Calculated properties

Calculations on matlockite (PbFCl) ((001) in-plane biaxial strain of -1.5%) with PBE yield an ε⊥ (normal to the (001) plane) of 2.301 %.